Calculated properties

Within PBEsol, wurtzite ZnSe (P63mc) (+3% uniaxial strain along [11-20]) is found to have a CBM effective mass of 0.09 m_e. As measured, unstrained ZnSe (F-43m) has an electron mass of 0.142 m_e.

Within r2SCAN, Cd3MgZn2Se5Te (Cm) (+0.75% shear strain between [100] and [010]) is found to have a CBM effective mass of 0.12 m_e.

C6H2B2Cl2O4 (P-1, No. 2) (pressure: 2 GPa) was studied in r²SCAN+D3(BJ), where its CBM effective mass equals 1.55 m_e.

Au4Pt3 (Imm2, No. 44) (at the lattice parameters of Ru4Pt3) was studied in r2SCAN, where its DOS within ~0.2 eV of EF equals 0.596 states/eV per atom.

H3Se2 (P1) (at 4 GPa) was studied in r²SCAN+D3(BJ), where its orientationally averaged effective hole mass (harmonic average) equals 0.771 m_e.

Within r2SCAN, γ-Ge3N4 (under biaxial strain of -2.4% in the (110) plane, other dimensions fixed) is found to have a calculated E_gap of 2.55 eV.

Within r2SCAN, AuH3K (I4/mmm, No. 139) is found to have a Debye temperature derived from elastic moduli of 208.3 K.

Cd2S2SeTeZn2 (Aem2, No. 39) was studied in PBE0, where its E_onset (α = 10 μm⁻¹) equals 3.963 eV, its optical reflectance for 589 nm light equals 18.16 %, its refractive index at 589 nm equals 2.485, its optical constant k at λ = 589 nm equals 0.000, its refractive index at 193 nm equals 2.922 and its optical constant k at λ = 193 nm equals 1.544.